compound; case; functional; remark; result
pristine Mo(110); "reaction MoF6 → MoF4* + F* + F* at a full inhibitor layer of butanethiol (bound by BuSH → C4H9S* + ½ H2; 5.9 per nm²), less one molecule per cell,, surface cell area 1.54 nm², p = 10 Pa"; transition-state theory on optB88-vdW//r2SCAN+rVV10; "not checked against measurements; from a constrained structure, not a true saddle; the inhibitors move aside, over an unknown barrier; with estimated vibrations"; "log10 of the net rate per site in s⁻¹, ignoring competing reactions (250 °C) 4.2; log10 of the net rate per site in s⁻¹, ignoring competing reactions (400 °C) 4.1; log10 of the net rate per site in s⁻¹, ignoring competing reactions (550 °C) 4.1"
bare TiN(100); "reaction 4 PC8H18O3* → P2C16H34O5* + PC8H19O3* + PC8H17O3* + H2O* at a full inhibitor layer of octylphosphonic acid (bound by OctPO3H2 → PC8H18O3* + ½ H2; 5.0 per nm²), 1.78 nm² cell"; transition-state theory on optB88-vdW//r2SCAN+rVV10; "r2SCAN+rVV10 missed its lab check on layers' densities and losses; a higher saddle may lie on the way; faster ways of decomposing weren't searched; other bonds change too; the product can fall back, so it assumes a further step that takes 1 s; the products may lie far above their lowest places; the saddle may be that of another motion; with estimated vibrations"; "log10 of the net rate per site in s⁻¹, ignoring competing reactions (150 °C) -13.8; log10 of the net rate per site in s⁻¹, ignoring competing reactions (250 °C) -11.1; log10 of the net rate per site in s⁻¹, ignoring competing reactions (350 °C) -9.4; log10 of the net rate per site in s⁻¹, ignoring competing reactions (450 °C) -8.1"
bare W(110); "reaction [C4H9S]* + MoO2Br2 → Br* + [C4H9S]MoO2Br at a full inhibitor layer of butanethiol (bound by BuSH → C4H9S* + ½ H2; 6.1 per nm²), 1.48 nm² cell, gas at 10 Pa"; transition-state theory on r2SCAN+rVV10; "not checked against measurements; from a constrained structure, not a true saddle; the adsorbed precursor is ionized, so this holds only at about one per cell; the separated products may be too high; the top may be a constrained point on the way into the layer; with estimated vibrations"; "log10 of the net rate per site in s⁻¹, ignoring competing reactions (250 °C) -21.7; log10 of the net rate per site in s⁻¹, ignoring competing reactions (400 °C) -17.1; log10 of the net rate per site in s⁻¹, ignoring competing reactions (550 °C) -14.2"
hydroxylated monoclinic HfO₂(1̄11) surface with 2.3 terminal and 2.3 bridging OH groups per nm²; "reaction O-H* + Hf(NMe2)4 → O-Hf(NMe2)3* + HNMe2 (Hf(NMe2)4 = tetrakis(dimethylamido)hafnium) at a full inhibitor layer of aniline (bound by aniline + OH* → C6H6N* + H2O; 4.6 per nm²), less one molecule per cell,, surface cell area 1.31 nm², p = 10 Pa"; transition-state theory on rev-vdW-DF2//r2SCAN+rVV10; "not checked against measurements; a higher saddle may lie on the way; from a constrained structure, not a true saddle; with estimated vibrations"; "log10 of the net rate per site in s⁻¹, ignoring competing reactions (150 °C) -46.1; log10 of the net rate per site in s⁻¹, ignoring competing reactions (250 °C) -39.0; log10 of the net rate per site in s⁻¹, ignoring competing reactions (350 °C) -34.1"
pristine Cu(111); "reaction [C6H6N]* + Cu(hfac)2 → hfac* + [C6H6N]Cu(hfac) (Cu(hfac)2 = bis(hexafluoroacetylacetonato)copper) at a full inhibitor layer of aniline (bound by aniline → C6H6N* + ½ H2; 5.4 per nm²), less one molecule per cell,, surface cell area 1.48 nm², p = 10 Pa"; transition-state theory on optB88-vdW//r2SCAN+rVV10; "not checked against measurements; a product has no bond to the surface, and might desorb; a surface atom is drawn up, over an unknown barrier; crowded by its periodic images; no saddle was found; the products lie above the transition state; with estimated vibrations"; "log10 of the net rate per site in s⁻¹, ignoring competing reactions (150 °C) -18.8; log10 of the net rate per site in s⁻¹, ignoring competing reactions (250 °C) -14.1; log10 of the net rate per site in s⁻¹, ignoring competing reactions (350 °C) -11.2"
pristine Ru(0001); "reaction Ru(tmm)(CO)3 → Ru(tmm)(CO)2* + CO* (Ru(tmm)(CO)3 = tricarbonyl(trimethylenemethane)ruthenium) at a full inhibitor layer of phenylphosphonic acid (bound by PhPO3H2 → PC6H6O3* + ½ H2; 1.9 per nm²), less one molecule per cell,, surface cell area 1.57 nm², p = 10 Pa"; transition-state theory on r2SCAN+rVV10; "not checked against measurements; from a constrained structure, not a true saddle; no saddle was found; the product can fall back, so it assumes a further step that takes 1 s; with estimated vibrations"; "log10 of the net rate per site in s⁻¹, ignoring competing reactions (150 °C) 1.3; log10 of the net rate per site in s⁻¹, ignoring competing reactions (250 °C) 1.0; log10 of the net rate per site in s⁻¹, ignoring competing reactions (350 °C) 0.9"
amorphous Si₃N₄ film surface with NH₂ and NH site densities of 4.3 and 4.3 nm⁻², respectively; "reaction [C6H5O]* + MoCl5 → Cl* + [C6H5O]MoCl4 at a full inhibitor layer of phenol (bound by phenol → C6H5O* + H*; 1.7 per nm²), less one molecule per cell,, surface cell area 1.16 nm², p = 10 Pa"; transition-state theory on rev-vdW-DF2//r2SCAN+rVV10; "not checked against measurements; from a constrained structure, not a true saddle; its edge-sharing tetrahedra may be unusually reactive; its electronic state is in doubt; one patch of a glass that a learned potential made; the slab has a lower form; with estimated vibrations"; "log10 of the net rate per site in s⁻¹, ignoring competing reactions (250 °C) -10.8; log10 of the net rate per site in s⁻¹, ignoring competing reactions (400 °C) -8.9; log10 of the net rate per site in s⁻¹, ignoring competing reactions (550 °C) -7.7"
bare CoSi2(111), ending in a Si-Co-Si trilayer; "reaction Hf(NMe2)4 → Hf(NMe2)3* + NMe2* (Hf(NMe2)4 = tetrakis(dimethylamido)hafnium) at a full inhibitor layer of butanethiol (bound by BuSH → C4H9S* + H*; 3.6 per nm²), 1.10 nm² cell, gas at 10 Pa"; transition-state theory on optB88-vdW//r2SCAN+rVV10; "not checked against measurements; a surface atom is drawn up, over an unknown barrier; from a constrained structure, not a true saddle; the final products' energy is unknown; with estimated vibrations"; "log10 of the net rate per site in s⁻¹, ignoring competing reactions (150 °C) -59.3; log10 of the net rate per site in s⁻¹, ignoring competing reactions (250 °C) -49.5; log10 of the net rate per site in s⁻¹, ignoring competing reactions (350 °C) -42.8"
amorphous SiO2 with 4.1 OH per nm²; "reaction Ru(tmm)(CO)3 → Ru(tmm)(CO)2* + CO (Ru(tmm)(CO)3 = tricarbonyl(trimethylenemethane)ruthenium) at a full inhibitor layer of phenylphosphonic acid (bound by PhPO3H2 + OH* → PC6H6O3* + H2O; 3.4 per nm²), 1.45 nm² cell, gas at 10 Pa"; transition-state theory on optB88-vdW//r2SCAN+rVV10; "not checked against measurements; from a constrained structure, not a true saddle; one patch of a glass that a learned potential made; the final products' energy is unknown; the slab has a lower form; with estimated vibrations"; "log10 of the net rate per site in s⁻¹, ignoring competing reactions (150 °C) -69.2; log10 of the net rate per site in s⁻¹, ignoring competing reactions (250 °C) -56.3; log10 of the net rate per site in s⁻¹, ignoring competing reactions (350 °C) -47.5"
hydroxylated rutile SnO₂(110) (4.7 terminal and 4.7 bridging OH per nm²); reaction O-H* + MoO2Cl2 → O-MoO2Cl* + HCl, surface cell area 1.29 nm², p = 10 Pa; transition-state theory on HSE06-D3(BJ)//r2SCAN+rVV10; "r2SCAN+rVV10 missed its lab check on sticking probabilities; sensitive to the slab's thickness"; "log10 of the net rate per site in s⁻¹, ignoring competing reactions (150 °C) 4.2; log10 of the net rate per site in s⁻¹, ignoring competing reactions (250 °C) 3.8; log10 of the net rate per site in s⁻¹, ignoring competing reactions (350 °C) 3.3; log10 of the net rate per site in s⁻¹, ignoring competing reactions (450 °C) 2.9"
(0001)-oriented hexagonal La₂O₃ with a hydroxyl-terminated surface carrying 10.0 OH sites per nm²; "reaction [C6H6N]* + HfCl4 → Cl* + [C6H6N]HfCl3 at a full inhibitor layer of aniline (bound by aniline + OH* → C6H6N* + H2O; 3.3 per nm²), less one molecule per cell,, surface cell area 1.20 nm², p = 10 Pa"; transition-state theory on ωB97M-V//r2SCAN+rVV10; "not checked against measurements; from a constrained structure, not a true saddle; in the adsorbed product the ligand only bridges to the surface; the constraint may raise the top; the products lie above the transition state; the slab has a lower form; the surface has many forms, and lower ones may exist; with estimated vibrations"; "log10 of the net rate per site in s⁻¹, ignoring competing reactions (150 °C) 3.5; log10 of the net rate per site in s⁻¹, ignoring competing reactions (250 °C) 4.1; log10 of the net rate per site in s⁻¹, ignoring competing reactions (350 °C) 4.1"
AlN(0001), with NH2 on three in four of the top Al atoms and NH3 on the rest, carrying the product of Ru(chd)(CO)3 → Ru(chd)(CO)2* + CO; reaction Ru(chd)(CO)2* + H2 → Ru(chd)(CO)2(H2) (which leaves the surface), surface cell area 1.00 nm², p = 10 Pa; transition-state theory on HSE06-D3(BJ)//r2SCAN+rVV10; "not checked against measurements; a barrierless path may exist; the polar slab has an unscreened field; the surface rearranged as it relaxed"; "log10 of the net rate per site in s⁻¹, ignoring competing reactions (150 °C) 1.9; log10 of the net rate per site in s⁻¹, ignoring competing reactions (250 °C) 2.5; log10 of the net rate per site in s⁻¹, ignoring competing reactions (350 °C) 2.9; log10 of the net rate per site in s⁻¹, ignoring competing reactions (450 °C) 3.2"
wurtzite CoO(0001) with 5.7 bridging OH per nm² (a model of cobalt's native oxide); "reaction O-[C6H11]* + Ru(EtCp)2 → O-Ru(EtCp)* + [C6H11]EtCp (Ru(EtCp)2 = bis(ethylcyclopentadienyl)ruthenium) at a full inhibitor layer of 3-hexyne (bound by hexyne + H* → C6H11*; 2.8 per nm²), 1.40 nm² cell, gas at 10 Pa"; transition-state theory on optB88-vdW//r2SCAN+rVV10; "not checked against measurements; from a constrained structure, not a true saddle; the final products' energy is unknown; this method nearly closes the oxide's gap; with estimated vibrations"; "log10 of the net rate per site in s⁻¹, ignoring competing reactions (150 °C) -66.7; log10 of the net rate per site in s⁻¹, ignoring competing reactions (250 °C) -54.2; log10 of the net rate per site in s⁻¹, ignoring competing reactions (350 °C) -45.6"
Si(100)-(2×1), with one NH2 and one H on each dimer, and every NH2 on the same side of the row; reaction Si-H* + MoCl5 → Si-Cl* + MoHCl4, 1.18 nm² cell, gas at 10 Pa; transition-state theory on rev-vdW-DF2//r2SCAN+rVV10; "this method missed its lab check on sticking probabilities; includes a rearrangement of the surface; the adsorbed molecule has a nearly broken bond; with estimated vibrations"; "log10 of the net rate per site in s⁻¹, ignoring competing reactions (150 °C) -0.5; log10 of the net rate per site in s⁻¹, ignoring competing reactions (250 °C) 1.8; log10 of the net rate per site in s⁻¹, ignoring competing reactions (350 °C) 2.1; log10 of the net rate per site in s⁻¹, ignoring competing reactions (450 °C) 1.5"
amorphous Al₂O₃ bearing 7.2 fluorine atoms per square nanometer; reaction F* + MoCl5 → Cl* + MoFCl4, surface cell area 1.11 nm², p = 10 Pa; transition-state theory on optB88-vdW//r2SCAN+rVV10; "r2SCAN+rVV10 missed its lab check on sticking probabilities; includes a rearrangement of the surface; one patch of a glass that a learned potential made; other bonds change too; the adsorbed molecule has a nearly broken bond; the product can fall back, so it assumes a further step that takes 1 s; the slab has a lower form; with estimated vibrations"; "log10 of the net rate per site in s⁻¹, ignoring competing reactions (150 °C) -1.4; log10 of the net rate per site in s⁻¹, ignoring competing reactions (250 °C) -1.0; log10 of the net rate per site in s⁻¹, ignoring competing reactions (350 °C) -2.2; log10 of the net rate per site in s⁻¹, ignoring competing reactions (450 °C) -3.6"
clean (110)-oriented NiAl surface; "reaction [C4H9S]* + Hf(NMe2)4 → NMe2* + [C4H9S]Hf(NMe2)3 (Hf(NMe2)4 = tetrakis(dimethylamido)hafnium) at a full inhibitor layer of butanethiol (bound by BuSH → C4H9S* + ½ H2; 6.5 per nm²), less one molecule per cell,, surface cell area 0.92 nm², p = 10 Pa"; transition-state theory on r2SCAN+rVV10; "not checked against measurements; a lower path may exist; a surface atom is drawn up, over an unknown barrier; an inhibitor lifts off the surface, over an unknown barrier; from a constrained structure, not a true saddle; the final products' energy is unknown; the reference layer relaxed to a lower form; with estimated vibrations"; "log10 of the net rate per site in s⁻¹, ignoring competing reactions (150 °C) -40.2; log10 of the net rate per site in s⁻¹, ignoring competing reactions (250 °C) -33.8; log10 of the net rate per site in s⁻¹, ignoring competing reactions (350 °C) -29.4"